the reaction Rh(acac)(cod)* → Rh(CH3C(O)CHC(CH2)O)(cod)* + H* on Rh(111) precovered with 10.2 Si per nm², 1.57 nm² cell, acac: acetylacetonate, cod: 1,5-cyclooctadiene / harmonic transition-state theory on RPBE//rev-vdW-DF2 (remark: a bond is so stretched that an adsorbate may be little more than its pieces; an adsorbed state may be short-lived; may be too fast, as any rise to the separated fragments isn't counted) / log10 of the rate constant of the forward reaction in s⁻¹ at 200 °C: 0.4 / log10 of the rate constant of the forward reaction in s⁻¹ at 300 °C: 2.6 / log10 of the rate constant of the forward reaction in s⁻¹ at 400 °C: 4.2
beta-gallium sesquioxide, vacancy–beryllium complex (VO–BeGa), on the Ga site with 4 O neighbours at a mean 1.84 Å and the O site with 3 Ga neighbours at a mean 1.91 Å, net spin 1 μB at charge 0 and 0 μB at charge -1, in a metastable form at charge -1 / HSE06 + one-dimensional multiphonon theory (remark: one charge is never the lowest (negative U); the host also self-traps holes; other routes probably dominate; such values missed their lab check badly, and real capture can be far faster) / hole capture cross-section σp at room temperature via direct multiphonon emission, defect charge q = -1 before capture: 2.4e-21 cm² / hole capture cross-section σp at 150 K via direct multiphonon emission, defect charge q = -1 before capture: 9.7e-23 cm² / hole capture cross-section σp at 450 K via direct multiphonon emission, defect charge q = -1 before capture: 3.6e-20 cm² / hole capture coefficient Cp at room temperature by direct multiphonon capture, initial charge state -1: 1.4e-14 cm³/s / apparent activation energy Eσ for hole capture at charge -1, from the cross-section near 300 K: 0.16 eV
aluminium antimonide (F-43m), in tension along [110], other stresses relaxed / RPBE / true stress at 1% tensile strain: 0.71 GPa / true stress at 2.5% tensile strain: 1.77 GPa / true stress at 5% tensile strain: 3.35 GPa / true stress at 7.5% tensile strain: 4.74 GPa / true stress at 10% tensile strain: 5.93 GPa / true stress at 12.5% tensile strain: 6.95 GPa
Si(NH2)3-NH2 Si3N4 model cluster at the second transition state of aqueous H3O⁺ hydrolysis of its Si-N bond, 6 further explicit waters, etchant at 1 mol/L, associative path; at this point: H transfer / ωB97M-V/SMD//B3LYP-D4 / Si-N Wiberg bond order (bond to the leaving group): 0.39 / q_IAO(central Si): 1.72 e / IAO charge on the leaving N: -0.77 e
amorphous GaZnO_x (Ga/Zn = 1/2), Zn atom (bonded to 4 O; 2.44 Å from the defect) at interstitial H (charge -1; as a hydroxyl; nearest metals Ga at 2.3 Å, Zn at 2.4 Å, Zn at 2.6 Å, Zn at 2.7 Å and Zn at 3.0 Å) / LAK on r2SCAN geometries (remark: such values missed their lab check; a learned potential made the glass; metals trap two of the electrons, and in HSE06 such forms are almost never as stable as charge +1; includes a lasting rearrangement of the glass) / QCC C_Q for Zn-67: -23.8 MHz
amorphous SiO2 surface with 4.1 OH groups per nm², band of the Si-O stretch of O bonded to Ru and Si (mixed with the Si-O stretch of OH bonded to Si; the lower in wavenumber of 2 such; one mode per cell) at the reacting site after the step O-H* + O-Ru(C5H5)* → (O)2Ru* + CpH (earlier: RuCp2 binds at O-H and loses Cp as CpH), 1.5 nm² cell / rev-vdW-DF2 (remark: not checked against measurements; one small patch, and a learned potential made the glass; the product may have lower forms) / infrared intensity I⊥ (per cell, field perpendicular to the surface plane): 29 km/mol
indium monophosphide, vacancy–carbon complex (VP–CP), charge 0, C1 symmetry, atom: the defect's C, with 4 In as neighbours / DFT (r2SCAN) / maximum eigenvalue of the atom's 3×3 on-site Hessian block (all other atoms frozen): 13.4 eV/Å² / intermediate principal value of the onsite force-constant tensor Φii (all other atoms clamped): 11.8 eV/Å² / smallest eigenvalue of the on-site force-constant matrix with all other atoms held fixed: 9.63 eV/Å²
Na-substituted perovskite KTaO3 (6 Na on K sites per 8 formula units), one quasi-random cell, stress-free, space group P42mc, pseudocubic axes a ≤ b ≤ c / r2SCAN+rVV10 (remark: not checked against measurements) / unit cell parameter a: 3.900 Å / unit-cell edge length b: 3.914 Å / lattice parameter c: 3.914 Å / volume per formula unit: 59.74 Å3
amorphous mixed oxide of indium, gallium and zinc in the atomic proportions 1:2:1, O atom (bonded to 3 In and 1 Zn at 2.11 to 2.20 Å), defect-free, quenched sample 8 / r2SCAN with semicore states (remark: such values missed their lab check; a learned potential made the glass) / oxygen-17 quadrupolar coupling C_Q: -1.91 MHz
OH-terminated α-Al2O3(0001) with 15.3 bridging OH nm⁻², band of the antisymmetric C-H stretch of CH3 bonded to C (mixed with the C-H stretch of CH2 bonded to two C; 2 modes per cell) at the reacting site after the step O-H* + Si(nPr)Cl3 → O-Si(nPr)Cl2* + HCl, 1.4 nm² cell / DFT (PBEsol) (remark: not checked against measurements; the product may have lower forms; rough, from few k-points) / in-plane infrared intensity Ix + Iy per cell: 12 km/mol
Pd at the Ru/TiN coincidence phase boundary, (0001) plane of Ru against the Ti-terminated (111) plane of TiN, one solute atom per 1.01 nm², matched at 16:13 surface cells, rotated by 13.9°, TiN strained by 0.3% and 0.3% / DFT (PBEsol) (remark: not checked against measurements; an idealized interface, with no sites tried inside the TiN) / segregation energy at the most stable site, relative to a substitutional site in bulk Ru (negative = favorable segregation): -0.61 eV
the aqueous oxidation of the Si-Si bond of SiF-Si at a corner of a ten-atom cage cut from silicon and capped with H, as on a (111) face (a cluster model of silicon) by HO2⁻, 3 further explicit waters, etchant at 1 mol/L, multistep oxidation / PBE0-D3(BJ)/SMD//B3LYP-D4 (remark: this method missed its lab check; no saddle was found, so a constrained structure stands in for it) / ΔG_TS1 relative to the sum of the isolated reactants (Si–O bond making, T = 25 °C): 38.9 kJ/mol
Ge(110) with a monolayer of H (one on each outermost Ge atom), etch step (*Ge)(*GeH)2Ge• + FNO(g) → (*Ge)(*GeH)2GeF + NO(g) (the dangling bond taking F from FNO), 1.36 nm² cell / HSE06-D3(BJ)//r2SCAN+rVV10 with a ωB97M-V cluster correction (remark: r2SCAN+rVV10 missed its lab check on barriers; a lower path may exist; no saddle was found; semilocal DFT tends to lower or remove radicals' barriers) / overall reaction barrier, taken as the greatest climb from any state to a later one on the energy profile including desorption: 0.12 eV
amorphous InZnO_x (In/Zn = 1/2), Zn atom (bonded to 4 O; 3.52 Å from the defect) at an O vacancy holding one H (charge -1; as H on metal; the missing O was bonded to 2 In and 2 Zn; nearest metals In at 1.9 Å, Zn at 2.1 Å, Zn at 2.1 Å, In at 2.2 Å and Zn at 3.5 Å) / DFT (r2SCAN) (remark: not checked against measurements; a learned potential made the glass; it may ionize in a larger cell; metals trap two of the electrons, and in HSE06 such forms are almost never as stable as charge +1; without the cell's charged background, about 0.2 eV higher per unit of positive charge; with the core hole its sign may differ) / Zn 1s BE shift (initial state only) vs. mean Zn BE of the defect-free film: -0.09 eV / initial-state Zn 1s core-level binding energy shift relative to the same atom in the defect-free structure: -0.14 eV
amorphous GaZnO_x (Ga/Zn = 1/5), O atom (bonded to 4 Zn; 4.00 Å from the defect) at an O vacancy holding one H (charge +1; as H on metal; the missing O was bonded to 5 Zn; nearest metals Zn at 1.9 Å, Zn at 2.3 Å, Zn at 2.3 Å, Zn at 2.4 Å and Zn at 2.7 Å) / DFT (r2SCAN) (remark: such values missed their lab check; a learned potential made the glass) / oxygen-17 quadrupolar coupling C_Q: 1.88 MHz / quadrupolar asymmetry: 0.47
GaN (P63mc), O on N's site at the perfect basal screw dislocation, Burgers vector 1/3⟨11-20⟩, line along ⟨11-20⟩, core structure: shuffle set, in the middle of a six-membered ring, one defect per 12.7 Å of line / HSE06 on r2SCAN geometries (remark: the same calculation in r2SCAN missed its lab check in Si) / Eb to the dislocation (Eb > 0 attractive), EF − E_VBM = 0.16 eV: 0.66 eV / Eb to the dislocation (Eb > 0 attractive), EF − E_VBM = 2.98 eV: 0.66 eV